Calculated properties

With HISS, we obtain for the (0001) surface of Pd2Sn3 (P63/mmc) (6.5 Å film) a calculated bandgap of 0.00 eV. Calculations on TaVSi₂AsP (P4mm) with optB88-vdW yield a calculated bandgap of 0.00 eV. With HISS, we obtain for the (110) surface of Ta3WMo2 (P4/mmm) (9.0 Å film) a calculated bandgap of 0.00 eV. Calculations on WMn₂Si (Cmmm) with SCAN yield a calculated bandgap of 0.00 eV. Calculations on a two-dimensional (2D) nanosheet of Zr₃S₅Te (P31m) (3 layers) with MGGAC yield a calculated bandgap of 1.30 eV. With HSE03, we obtain for BeZnTe2 (Pmc21) a calculated bandgap of 2.23 eV. With hybrid DFT (HSE06), we obtain for ordered Sr₀.₃₇₅Ca₀.₆₂₅ (R3̄m) a calculated bandgap of 0.00 eV. Calculations on Pd₂Sn₄Sb (R3̄m) with hybrid DFT (HSE06) yield a calculated bandgap of 0.00 eV.